With DFT-LDA, we obtain for Ag2PbMnCl6 (silver lead manganese chloride) in R-3 a largest spin moment on one atom of 4.746 μB.